Computed values

non-crystalline In2O3, In atom (bonded to 6 O; to 5 O without the defect; 2.90 Å from the defect) at interstitial H (charge -1; as a hydroxyl; nearest metals In at 2.7 Å, In at 2.9 Å, In at 2.9 Å, In at 3.0 Å and In at 3.2 Å) | r²SCAN (remark: not checked against measurements; a learned potential made the glass; the structure isn't a minimum in HSE06; it may ionize in a larger cell; metals trap two of the electrons, and in HSE06 such forms are almost never as stable as charge +1; includes a lasting rearrangement of the glass; without the cell's charged background, about 0.2 eV higher per unit of positive charge; with the core hole its sign may differ) | initial-state In 1s core-level shift (CLS) from the mean In binding energy in the defect-free film 0.02 eV | initial-state In 1s core-level binding energy shift relative to the same atom in the defect-free structure 0.17 eV
amorphous InGaZnO4, In atom (bonded to 5 O; to 6 O without the defect; 2.46 Å from the defect) at an O vacancy holding one H (charge -1; as H on metal; the missing O was bonded to 2 In and 2 Zn; nearest metals In at 2.0 Å, Zn at 2.0 Å, In at 2.5 Å, Zn at 2.8 Å and Ga at 3.6 Å) | r²SCAN (remark: not checked against measurements; a learned potential made the glass; it may ionize in a larger cell; metals trap two of the electrons, and in HSE06 such forms are almost never as stable as charge +1; without the cell's charged background, about 0.2 eV higher per unit of positive charge; with the core hole its sign may differ) | initial-state In 1s core-level shift (CLS) from the mean In binding energy in the defect-free film -0.04 eV | initial-state In 1s core-level binding energy shift relative to the same atom in the defect-free structure 0.54 eV
non-crystalline In–Ga–Zn oxide with [In]:[Ga]:[Zn] = 2:1:1, In atom (bonded to 6 O; 3.76 Å from the defect) at interstitial H (charge +1; as a hydroxyl; nearest metals Zn at 2.5 Å, Ga at 2.5 Å, In at 2.6 Å, Ga at 2.7 Å and In at 2.8 Å) | r²SCAN (remark: not checked against measurements; a learned potential made the glass; without the cell's charged background, about 0.2 eV higher per unit of positive charge; with the core hole its sign may differ) | initial-state In 1s core-level shift (CLS) from the mean In binding energy in the defect-free film 0.13 eV | initial-state In 1s core-level binding energy shift relative to the same atom in the defect-free structure 0.04 eV
non-crystalline In–Ga–Zn oxide with [In]:[Ga]:[Zn] = 4:1:1, In atom (bonded to 6 O and 1 H; to 7 O without the defect; 2.45 Å from the defect) at interstitial H (charge -1; as H on metal; nearest metals In at 1.9 Å, In at 2.2 Å, In at 2.5 Å, In at 2.6 Å and Zn at 3.2 Å) | r²SCAN (remark: not checked against measurements; a learned potential made the glass; usually not the lowest form at this charge; includes a lasting rearrangement of the glass; without the cell's charged background, about 0.2 eV higher per unit of positive charge; with the core hole its sign may differ) | initial-state In 1s core-level shift (CLS) from the mean In binding energy in the defect-free film 0.10 eV | initial-state In 1s core-level binding energy shift relative to the same atom in the defect-free structure -0.01 eV